{"compound": "NiPdGeSi", "space_group": "P2₁/m", "system": "(001)-oriented surface, 6.0 Å film", "method": "GGA-PBEsol", "surface energy γ [J m-2]": 1.5}
{"compound": "In5P4As", "space_group": "I-4m2", "system": "(100) surface, 6.4 Å film", "method": "r2SCAN meta-GGA", "remark": "doubtful: it includes the strain energy of another functional's geometry", "surface energy γ [J m-2]": 0.7}
{"compound": "hexagonal nickel selenide", "space_group": "P6₃/mmc", "system": "(10-10)-oriented surface, 12.6 Å film", "method": "PET-OMat-S (machine-learned potential)", "surface energy γ [J m-2]": 0.5}
{"compound": "FeB-type titanium monosilicide", "system": "(100)-oriented surface, 6.5 Å film", "method": "vdW-DF-cx", "remark": "doubtful: it includes the strain energy of another functional's geometry", "surface energy γ [J m-2]": 2.7}
{"compound": "titanium monoselenide (TiSe)", "space_group": "Pnma", "system": "(001)-oriented surface, 9.4 Å film", "method": "DFT-LDA", "remark": "doubtful: it includes the strain energy of another functional's geometry", "surface energy γ [J m-2]": 1.4}
{"compound": "4H-Cu", "space_group": "P63/mmc", "system": "(0001) surface, 6.3 Å film", "method": "GGA-PBE", "surface energy γ [J m-2]": 1.3, "observed": "Cu (Fm-3m): mean surface energy = 1.6 J/m² (just below melting point, approximate)"}
{"compound": "Ca2N", "space_group": "R-3m", "system": "(11-20) surface, 7.1 Å film", "method": "DFT-LDA", "remark": "doubtful: it includes the strain energy of another functional's geometry", "surface energy γ [J m-2]": 0.9}
{"compound": "rutile vanadium dioxide", "space_group": "P4₂/mnm", "system": "(100)-oriented surface, 11.3 Å film", "method": "GGA-PBE", "remark": "doubtful: it includes the strain energy of another functional's geometry", "surface energy γ [J m-2]": 0.6}
{"compound": "NiZnAl4", "space_group": "I422", "system": "(100) surface, 15.1 Å film", "method": "GGA-PBEsol", "surface energy γ [J m-2]": 1.3}
{"compound": "Cd₂P₃I", "space_group": "C2/c", "system": "(001)-oriented surface, 11.1 Å film", "method": "GGA-PBEsol", "surface energy γ [J m-2]": 0.7}
{"compound": "ordered Sc₀.₅Al₀.₅N", "space_group": "P4/mmm", "system": "(110)-oriented surface, 8.7 Å film", "method": "PET-OMAD-S (machine-learned potential)", "surface energy γ [J m-2]": 1.2}
{"compound": "Al₂InP₃", "space_group": "P3m1", "system": "(11-20)-oriented surface, 4.0 Å film", "method": "r2SCAN meta-GGA", "surface energy γ [J m-2]": 0.7}